Q: What does HSE06-D3(BJ)//r2SCAN+rVV10 give for the reaction Hf* + 4 F* + 2 PMe3(g) → HfF4(PMe3)2(g) at the added Hf atom (originally bonded to 6 F) on HfF₄(100) with an extra HfF₄ formula unit (lateral cell area of 1.52 nm²) (remark: not checked against measurements)?
A: The overall reaction energy per atom removed is -0.04 eV.

Q: What does HSE06-D3(BJ)//r2SCAN+rVV10 give for the reaction Al* + 3 F* + SiBr4(g) → Al vacancy + AlF2Br(g) + SiFBr3(g) at a top Al atom (originally bonded to 5 F) on α-AlF₃(011̄2) at its fivefold-coordinated site (lateral cell area of 1.92 nm²) (remark: r2SCAN+rVV10 missed its lab check on which materials etch)?
A: The overall reaction energy per atom removed is 4.97 eV.